When Mg3Ga4Al7 [C2/m] is calculated with r²SCAN, the average Bader charge of Mg is 1.55 e, the average Bader charge of Ga is -2.19 e and the average Bader charge of Al is 0.59 e. We ran r2SCAN+U on Co2Fe3WP6O24 [R3, no. 146] and found that its average Bader charge of Co is 1.52 e, its average Bader charge of Fe is 2.07 e, its average Bader charge of W is 3.00 e, its average Bader charge of P is 3.90 e and its average Bader charge of O is -1.49 e. We ran r²SCAN on Mg6RhSn2 [P-62m] and found that its average Bader charge of Mg is 1.47 e, its average Bader charge of Rh is -4.16 e and its average Bader charge of Sn is -2.34 e. When Sn2PrLi [Cmcm, no. 63] is calculated with r²SCAN, the average Bader charge of Li is 0.83 e, the average Bader charge of Pr is 1.42 e and the average Bader charge of Sn is -1.12 e.